DFT results

adsorbed Au monomer on the clean (0001) surface of beta-Si₃N₄ / r²SCAN+rVV10 (remark: the surface is metastable, as it has a lower form) / closest N separation at the diffusion saddle point (lowest-barrier hop): 2.14 Å / height above the topmost atom of the clean surface at the saddle point of the lowest-barrier hop: 1.44 Å / Bader charge in the transition state (TS) of the easiest hop: -0.07 e / size of the adatom's Hirshfeld spin moment at the activated state of the easiest hop: 0.69 μ_B
C5H5 overlayer on Al-terminated Al₃Ta(110), 1.86 nm² cell / rev-vdW-DF2 / φ (coverage 5.4 nm⁻²): 4.38 eV